Calculated properties

Within HSE06, tetragonal CaSr₃S₄ in P4/mmm, no. 123 (+3% biaxial strain parallel to (100), zero out-of-plane strain) is found to have a calculated Eg (direct) of 3.488 eV.